First-principles data

Ga adatom on a freestanding GaTe monolayer by rev-vdW-DF2 (remark: not checked against measurements) -> ΔH_f (neutral, Δμ_Ga = 0, bulk Ga reference) 1.36 eV, ΔE_f, neutral charge state, Ga-rich conditions 1.36 eV, ΔE_f, neutral charge state, Te-rich conditions 1.94 eV
non-crystalline In–Ga–Zn oxide with [In]:[Ga]:[Zn] = 10:1:1, O atom (bonded to 3 In at 2.08 to 2.17 Å) (the lower in coupling of 2 such), quenched sample no. 4, free of defects by r²SCAN (remark: such values missed their lab check; a learned potential made the glass) -> ¹⁷O quadrupolar coupling constant C_Q 4.32 MHz, asymmetry parameter η of the electric field gradient tensor 0.39